| Compound | Symmetry | Case | Theory | Longest Pt bond length in the first coordination shell [Å] | Perpendicular strain ε_⊥ along the (100) normal [%] |
|---|---|---|---|---|---|
| intermetallic Pt₄AgTiCu₄ | Pmmm | -4.5% biaxial strain in the (100) plane | r²SCAN | 3.030 | 7.359 |